Crystal & System & Method & Remark & E_TS(covered) − E_TS(clean), both relative to the gas phase [eV] \\
\hline
the reaction Al(C2H5)3* → Al(C2H5)2* + C2H5* on Al-terminated RuAl(100) precovered with 2.5 Me-amd per nm² & 1.61 nm² cell, Me-amd: N,N'-dimethylacetamidinate & r²SCAN+rVV10//rev-vdW-DF2 & the same calculation in rev-vdW-DF2 missed its lab check on clean surfaces' barriers; the layer rearranges into a higher form than its reference, and a lower one may exist; the clean surface's cell may differ in width & 0.70 \\
reaction Rh(acac)(cod)* → Rh(acac)* + cod* on Rh(111) precovered with 1.3 acac per nm² & 1.57 nm² cell, acac: acetylacetonate, cod: 1,5-cyclooctadiene & rev-vdW-DF2 & this method missed its lab check on clean surfaces' barriers; the clean surface's value is doubtful; it binds differently on the clean surface & 1.03 \\
TaCl5(a) → TaCl4(a) + Cl(a) on Al-terminated Al3Ta(110) predosed to a coverage of 4.3 I atoms/nm² & A = 1.4 nm² & optB88-vdW//rev-vdW-DF2 & the same calculation in rev-vdW-DF2 missed its lab check on clean surfaces' barriers; it binds differently on the clean surface & 1.67 \\
the reaction MoOCl* → MoO* + Cl* on Si-terminated Mo3Si(110) precovered with 11.8 O per nm² & 1.35 nm² cell & r²SCAN+rVV10//rev-vdW-DF2 & the same calculation in rev-vdW-DF2 missed its lab check on clean surfaces' barriers; the layer has a lower arrangement that the search missed; the barrier may be too high, as the path starts above the reactants' lowest state; the surface itself rearranges; the layer rearranges into a higher form than its reference, and a lower one may exist & 0.89 \\